First-principles data

* Hf₂FeSi₂ (hafnium iron silicide) in C2/m: PET-OMat-S (machine-learned potential) ΔHf -0.80 eV/atom
* Mn2PtPdNi4 in Pmm2: MACE-MPA-0 (machine-learned potential) ΔHf -0.18 eV/atom
* Zn₅Pb₃S₆Te₂ in P3m1: hybrid DFT (HSE06) ΔHf -0.59 eV/atom
* NbHfCaNaO₆ in F-43m: DFT (r2SCAN) ΔHf -3.19 eV/atom
* MnAu₄In₃ intermetallic in I4/mmm: OFR2 (remark: doubtful: it includes the strain energy of another functional's geometry) ΔHf -0.11 eV/atom
* CaMgAuSi₂ (calcium magnesium gold silicide) in I-4m2: DFT-PBEsol ΔHf -0.52 eV/atom
* Al₂MgSiO₆ in P-3m1: SevenNet-l3i5 (machine-learned potential) (remark: doubtful: it includes the strain energy of another functional's geometry) ΔHf -2.62 eV/atom
* Cu₂In intermetallic in I4/mmm: RPA@r2SCAN ΔHf -0.02 eV/atom; vs measured: Cu2In (η, P63/mmc): formation enthalpy -24 kJ/mol, or -0.0829 eV/atom
* LaPo in Fm-3m: TM ΔHf -1.30 eV/atom
* K2TaNbO6 in Imm2: hybrid DFT (HSE06) ΔHf -2.71 eV/atom
* Pt₁₂In₂AlGa intermetallic in I4/mmm: DFT-PBEsol ΔHf -0.47 eV/atom
* Co₃Au₃Sn₂ intermetallic in P-4m2: DFT (r2SCAN) (remark: doubtful) ΔHf 0.18 eV/atom
* As₂S₂Te in R3m: rev-vdW-DF2 ΔHf -0.15 eV/atom
* Pb₂Si₇C in R3m: PET-OMat-S (machine-learned potential) ΔHf 0.39 eV/atom
* Mg₂BeCd₃Se₆ (magnesium beryllium cadmium selenide) in P3m1: DFT-PBEsol ΔHf -0.75 eV/atom
* Ca₃P₂ (calcium phosphide) in P6₃/mmc: PET-OMat-S+D3(BJ) (machine-learned potential) ΔHf -1.03 eV/atom; vs measured: Ca3P2 (phase not stated): formation enthalpy -506 kJ/mol (single crystal, 298 K)
* Ag₂Cu₄Ir intermetallic in Imm2: DFT (r2SCAN) ΔHf 0.20 eV/atom
* Au₄AgGa intermetallic in Cmmm: DFT-PBEsol ΔHf -0.07 eV/atom
* Al₂In₂SrBaTe₈ in P422: hybrid DFT (HSE06) ΔHf -0.98 eV/atom
* ordered Sn₀.₅Si₀.₅O₂ in R3m: hybrid DFT (HSE06) ΔHf -2.12 eV/atom
* Ba₃As₂Si₂ in Immm: DFT-PBEsol ΔHf -0.66 eV/atom
* Rh2Ni3 in Immm: DFT (r2SCAN) (remark: doubtful: it includes the strain energy of another functional's geometry) ΔHf 0.03 eV/atom
* HgInAu₄Ag₂Mg₄ in P2/m: PET-OMat-S (machine-learned potential) ΔHf -0.39 eV/atom
* Bi₂AsTe in R-3m: hybrid DFT (HSE06) ΔHf 0.00 eV/atom
* Sc₂SnN (scandium tin nitride) in P6₃/mmc: SG4 ΔHf -1.40 eV/atom
* Re₂PtSe₂Te₄ in P-6m2: hybrid DFT (HSE06) (remark: doubtful: it includes the strain energy of another functional's geometry) ΔHf 0.09 eV/atom
* ZrNb intermetallic in Pmm2: PET-OMat-S (machine-learned potential) ΔHf 0.09 eV/atom
* FeCo₂Ni₅ intermetallic in Cmmm: SevenNet-0 (machine-learned potential) ΔHf 0.01 eV/atom
* Ir₅Pt₃Ni₂ intermetallic in Cm, Cm order with 50% unlike pairs: PET-OMat-S (machine-learned potential) ΔHf 0.05 eV/atom
* Hf₂NbTe₆ (hafnium niobium telluride) in P-31c: MS-PBEl (remark: doubtful: it includes the strain energy of another functional's geometry) ΔHf -0.66 eV/atom
* MgMnO3 in Cmcm: vdW-DF2 (remark: not the ground state; doubtful: it includes the strain energy of another functional's geometry) ΔHf -2.33 eV/atom
* monoclinic CaGe₂O₅: DFT-PBEsol ΔHf -2.21 eV/atom